crystal & space group & system & method & remark & net spin moment of the cell [μB] & largest spin moment on one atom [μB] \\
\hline
K3NbO9Ta2 & No. 123 & neutral F interstitial, periodic cell with 30 atoms & r²SCAN & - & 1 & 0.531 \\
YAgF4 & R-3m & neutral Y vacancy, 24-atom cell & PBE & doubtful & 3 & 0.668 \\
HgSe2Te2Zn3 & No. 25 & neutral Zn vacancy (site 3 of 3), periodic cell with 32 atoms & SCAN & doubtful & 0.300 & 0.155 \\
BaLi4P2 & No. 141 & neutral Ba vacancy, periodic cell with 28 atoms & PBE & - & 2 & 0.347 \\
tetragonal BaO2 & No. 139 & substitutional Cl impurity at the O site, 10% Cl-doped & LDA & - & 0.990 & 0.411 \\
K2PO3F & Pnma & neutral K vacancy (8-fold site), 28-atom cell & optB86b-vdW & - & 0.999 & 0.124 \\
N-phase NaNbO3 & - & substitutional N impurity at the O site, 16.7% N-doped & PBEsol & - & 1 & 0.566 \\
HfO8Sn3 & No. 10 & substitutional N impurity at the O site (site 3 of 4), 6.25% N-doped & PBE & - & 1 & 0.713 \\